Calculated properties

r²SCAN+rVV10 run on RuXeF7 [P21/c] finished: crystal density = 4.14 g/cm3, energy relative to the most stable decomposition products = 6 meV per atom, cohesive energy per atom = 2.97 eV per atom; vs measured: density = 3.78 g/cm³ (monoclinic)
DFT-r2SCAN run on Ti2CrSn4 intermetallic [Ama2] finished: magnetization M = 0.00 μB/atom
r²SCAN+rVV10 run on In2V2Te5 [P63mc] finished: ΔH_f = -0.48 eV per atom
r²SCAN+U run on Mn2MoO6 (manganese molybdenum oxide) [Aea2] finished: magnetization M = 0.00 μB/atom
DFT-r2SCAN run on Li2Pt5Al intermetallic [Immm], (011) slab finished: surface energy γ = 1.54 J/m²
DFT-r2SCAN run on chalcopyrite BeSiAs2, (102) slab finished: surface energy γ = 1.05 J/m²
r²SCAN+U run on Sr3Ti2ReO9 (strontium titanium rhenium oxide) [P-3m1] finished: energy gain ΔE of the spin-spiral (SS) state vs. the lowest collinear state = 10.4 meV per magnetic atom, spin-spiral twist rate q = 432 ° per nm, spin-spiral period = 8 angstrom, deviation from collinearity of the nearest mutually rotated spins in the spin spiral = 60 degrees
DFT-r2SCAN run on SrSc2IrO6 (strontium scandium iridium oxide) [P-3m1] finished: ΔH_f = -2.52 eV per atom
DFT-r2SCAN run on tungsten diboride [R-3m] finished: magnetization M = 0.00 μB/atom
DFT-HSE06 run on LiSi2N3 [Cmc2_1] finished: calculated smallest direct gap = 6.97 eV
DFT-HSE06 run on BaRh2SiS6 [P-1] finished: volume per atom = 22.3 Å^3/atom
DFT-r2SCAN run on AlGe3N5 [P2_1] finished: ΔH_f = -0.42 eV per atom